When Au₄S₆SeTe (P1) is calculated with LAK, the photon energy at which the absorption coefficient reaches 10 μm⁻¹ is 1.854 eV, the R(589 nm) is 36.47 %, the refractive index at a wavelength of 589 nm is 3.711, the extinction coefficient at 589 nm is 1.083, the refractive index at a wavelength of 193 nm is 2.066 and the extinction coefficient at 193 nm is 1.534.

We ran HSE06 on As₃AuO₆ (C2/m) (at 2 GPa) and found that its photon energy at which the absorption coefficient reaches 10 μm⁻¹ is 3.886 eV, its R(589 nm) is 14.66 %, its refractive index at a wavelength of 589 nm is 2.241, its extinction coefficient at 589 nm is 0.000, its refractive index at a wavelength of 193 nm is 2.251 and its extinction coefficient at 193 nm is 1.018.

We ran GW (G0W0@r2SCAN) on BiBr₆InRb₂ (Fm3̄m) and found that its photon energy at which the absorption coefficient reaches 10 μm⁻¹ is 2.375 eV, its R(589 nm) is 20.35 %, its refractive index at a wavelength of 589 nm is 2.590, its extinction coefficient at 589 nm is 0.343, its refractive index at a wavelength of 193 nm is 1.472 and its extinction coefficient at 193 nm is 0.874.

When O₂Se₂Sr₂Zr (I4/mmm) (in the Sr₂ZrO₂S₂ lattice) is calculated with r2SCAN, the photon energy at which the absorption coefficient reaches 10 μm⁻¹ is 2.879 eV, the R(589 nm) is 22.32 %, the refractive index at a wavelength of 589 nm is 2.789, the extinction coefficient at 589 nm is 0.067, the refractive index at a wavelength of 193 nm is 2.561 and the extinction coefficient at 193 nm is 1.449.

We ran B3LYP on cubic antiperovskite Ca₃GeO (Pm3̄m) and found that its photon energy at which the absorption coefficient reaches 10 μm⁻¹ is 1.446 eV, its R(589 nm) is 34.17 %, its refractive index at a wavelength of 589 nm is 3.431, its extinction coefficient at 589 nm is 1.102, its refractive index at a wavelength of 193 nm is 1.030 and its extinction coefficient at 193 nm is 1.724.

When OTe₄Zn₅ (I4̄) is calculated with HSE06, the photon energy at which the absorption coefficient reaches 10 μm⁻¹ is 2.652 eV, the R(589 nm) is 24.80 %, the refractive index at a wavelength of 589 nm is 2.974, the extinction coefficient at 589 nm is 0.160, the refractive index at a wavelength of 193 nm is 1.880 and the extinction coefficient at 193 nm is 2.236.

We ran DD-RSH-CAM on AsBiCs₄O₅ (Cm) and found that its photon energy at which the absorption coefficient reaches 10 μm⁻¹ is 5.005 eV, its R(589 nm) is 7.551 %, its refractive index at a wavelength of 589 nm is 1.758, its extinction coefficient at 589 nm is 0.000, its refractive index at a wavelength of 193 nm is 2.117 and its extinction coefficient at 193 nm is 0.380.

We ran r2SCAN on BeCaO2 (I-42d) and found that its photon energy at which the absorption coefficient reaches 10 μm⁻¹ is 6.237 eV, its R(589 nm) is 9.195 %, its refractive index at a wavelength of 589 nm is 1.870, its extinction coefficient at 589 nm is 0.000, its refractive index at a wavelength of 193 nm is 2.596 and its extinction coefficient at 193 nm is 0.330.